DFT results

formula & symmetry & case & theory & remark & result & experimental value \\
\hline
Ba₂LaAg₆ & P6/mmm, #191 & (10-10)-oriented surface, film 14.4 angstroms in thickness & AM05 & doubtful: it includes the strain energy of another functional's geometry & surface energy 0.81 J/m2 & - \\
Y2RuCoSi2 & P-4m2 & - & DFT-LDA & - & density of states within about 0.4 eV of the Fermi level 0.609 states/eV per atom & - \\
Co3Cu2 & Cm & Au substituting for Cu (next to 10 Co and 2 Cu), 1 in 12 & PET-OMat-S (machine-learned potential) & - & substitution energy 0.35 eV & - \\
HP-clinoenstatite MgSiO₃ & - & substitutional arsenic impurity at the silicon site, 1/8 substitution & r2SCAN+rVV10 & - & computed widest gap near the Fermi level 2.428 eV; computed gap between filled and empty levels 1.248 eV & undoped MgSiO3 (enstatite, Pbca): band gap 8.8 eV (300 K, normal-incidence specular reflectance) \\
Ta2Mo4BC3 & Amm2 & - & rev-vdW-DF2 & doubtful: it includes the strain energy of another functional's geometry & energy of formation 0.00 eV/atom & - \\
Zn₃Se₂Te & P3m1, #156 & substitutional bismuth impurity at the selenium site (site 1 of 4), 1/16 substitution & DD-PBE0 & - & computed gap between filled and empty levels 0.000 eV & - \\
D019 Fe₃Ga & - & (10-10)-oriented surface, film 13.2 angstroms in thickness & DFT (PBEsol) & - & work function 4.76 eV & - \\
V₃FeN & Cmcm, #63 & - & SG4 & - & density of states within about 0.4 eV of the Fermi level 0.953 states/eV per atom & - \\
GaAl4P2As3 & R3m & neutral As vacancy (site 3 of 3), 70-atom cell & r2SCAN meta-GGA & - & mean outward shift of the defect site's first shell of neighbours -0.214 Å; largest shift of a host atom 0.378 Å & - \\
YScPt2 & Fm-3m & (110) surface, 4.8 Å film & HSE06 hybrid DFT & doubtful & density of states within about 0.2 eV of the Fermi level 0.569 states/eV per atom & - \\
ordered ScSn₂.₅Ge₀.₅ & Amm2, #38 & - & r2SCAN meta-GGA & - & volume 24.4 Å³/atom & - \\
Ni2Ag2Cu2Al9 & P3m1 & neutral Ni vacancy (site 2 of 2), 45-atom cell & optPBE-vdW & - & density of states within about 0.4 eV of the Fermi level 0.246 states/eV per atom & - \\
Nb₃TeCl₇ & P-3m1, #164 & nanosheet, number of layers: 1 & r2SCAN+rVV10 & doubtful & electron affinity 4.71 eV & - \\
Ba₂Ag & P31m, #157 & neutral missing barium atom (4-fold site), calculated in a cell of 27 atoms & BEEF-vdW & - & density of states within about 0.4 eV of the Fermi level 1.122 states/eV per atom & - \\
Ga2SnTe & I-42d & (110) surface, 6.5 Å film & r2SCAN meta-GGA & - & surface energy 0.52 J/m2 & - \\
NbIrIn & P-62m, #189 & (10-10)-oriented surface, film 20.0 angstroms in thickness & PET-OMat-S (machine-learned potential) & - & surface energy 1.75 J/m2 & - \\